harmonic transition-state theory on r2SCAN+rVV10//rev-vdW-DF2 run on Al(CH3)2Cl* → Al(CH3)Cl* + CH3* on the Al/Ni-terminated NiAl(110) surface with 1.2 iPr-dad nm⁻² preadsorbed, 1.64 nm² cell, iPr-dad: 1,4-diisopropyl-1,4-diazabutadiene (remark: the same calculation in rev-vdW-DF2 missed its lab check on clean surfaces' barriers; may be too fast, as any rise to the separated fragments isn't counted) finished: log10 of the forward rate coefficient in s⁻¹ at 200 °C = 8.8, log10 of the forward rate coefficient in s⁻¹ at 300 °C = 9.4, log10 of the forward rate coefficient in s⁻¹ at 400 °C = 9.9, log₁₀ of the reaction probability per gas-surface collision at 300 °C, without blocking by the layer = 0.0
harmonic transition-state theory on optB88-vdW//rev-vdW-DF2 run on NH3* → NH2* + H* on Al/Ru-terminated RuAl(110) (remark: the same calculation in rev-vdW-DF2 missed its lab check on barriers) finished: log10 of the forward rate coefficient in s⁻¹ at 200 °C = 1.4, log10 of the forward rate coefficient in s⁻¹ at 300 °C = 3.2, log10 of the forward rate coefficient in s⁻¹ at 400 °C = 4.5, log10 of the reverse rate constant in s⁻¹ at 300 °C, per site at unit coverages = 1.7, log10 of the probability of reaction per surface impingement from the gas at 300 °C = -3.5
harmonic transition-state theory on RPBE//rev-vdW-DF2 run on reaction Hf(CH3O)(MeCp)2(CH3)* + H* → Hf(CH3O)(MeCp)2* + CH4* on Hf/N-terminated HfN(100) (remark: the barrier may be far too high, as the path may not begin at the reactant's lowest pose) finished: common logarithm of the rate constant of the forward reaction in s⁻¹ per site, at 200 °C and unit coverages = -16.3, common logarithm of the rate constant of the forward reaction in s⁻¹ per site, at 300 °C and unit coverages = -11.4, common logarithm of the rate constant of the forward reaction in s⁻¹ per site, at 400 °C and unit coverages = -8.0, log10 of the reverse rate constant in s⁻¹ at 300 °C, per site at unit coverages = -10.5
harmonic transition-state theory on optB88-vdW//rev-vdW-DF2 run on CH3C(O)2CHC(CH3)O* fragmentation step giving CH3C(CH)O* + CH3C(O)O* on an Pt(111) slab (remark: the same calculation in rev-vdW-DF2 missed its lab check on barriers) finished: log10 of the forward rate coefficient in s⁻¹ at 200 °C = 11.9, log10 of the forward rate coefficient in s⁻¹ at 300 °C = 12.1, log10 of the forward rate coefficient in s⁻¹ at 400 °C = 12.2, log10 of the reverse rate constant in s⁻¹ at 300 °C, per site at unit coverages = -2.6
harmonic transition-state theory on r2SCAN+rVV10//rev-vdW-DF2 run on the reaction Mo(NH)(CO)4* → Mo(NH)(CO)3* + CO* on Mo/N-terminated β-Mo2N(001) (remark: the same calculation in rev-vdW-DF2 missed its lab check on barriers; an earlier saddle may be higher) finished: log10 of the forward rate coefficient in s⁻¹ at 200 °C = 12.4, log10 of the forward rate coefficient in s⁻¹ at 300 °C = 12.4, log10 of the forward rate coefficient in s⁻¹ at 400 °C = 12.4, log10 of the reverse rate constant in s⁻¹ at 300 °C, per site at unit coverages = 8.7
harmonic transition-state theory on rev-vdW-DF2 run on reaction Rh(CH2CHCHCH2)(Cp)* + H* → Rh(CH2CHCHCH2)* + CpH* on Rh(211) precovered with 11.2 H per nm², in-plane cell area 1.78 nm² (remark: this method missed its lab check on clean surfaces' barriers; the barrier may be too low, as DFT didn't follow the whole path; DFT didn't follow the whole path; may be too fast, as any rise to the separated fragments isn't counted) finished: common logarithm of the rate constant of the forward reaction in s⁻¹ per site, at 200 °C and unit coverages = 5.6, common logarithm of the rate constant of the forward reaction in s⁻¹ per site, at 300 °C and unit coverages = 6.9, common logarithm of the rate constant of the forward reaction in s⁻¹ per site, at 400 °C and unit coverages = 7.9
harmonic transition-state theory on optB88-vdW//rev-vdW-DF2 run on Si2H6* → 2 SiH3* on Si-precovered Mo(321) (5.4 Si/nm²), in-plane cell area 1.11 nm² (remark: the same calculation in rev-vdW-DF2 missed its lab check on clean surfaces' barriers; an adsorbate has partly split; it may split as it lands; the barrier may be far too high, as the top wasn't joined to the reactant; no saddle, as the path falls straight to the products; further bonds break past the saddle) finished: log10 of the forward rate coefficient in s⁻¹ at 200 °C = 3.2, log10 of the forward rate coefficient in s⁻¹ at 300 °C = 4.8, log10 of the forward rate coefficient in s⁻¹ at 400 °C = 6.0
harmonic transition-state theory on rev-vdW-DF2 run on reaction ZrCp2Cl* → ZrCpCl* + (Cp)* on Si-terminated ZrSi2(021) (axes c < a < b) (remark: this method missed its lab check on barriers; DFT didn't follow the whole path) finished: log10 of the forward rate coefficient in s⁻¹ at 200 °C = 2.8, log10 of the forward rate coefficient in s⁻¹ at 300 °C = 4.7, log10 of the forward rate coefficient in s⁻¹ at 400 °C = 6.0, log10 of the reverse rate constant in s⁻¹ at 300 °C, per site at unit coverages = 0.0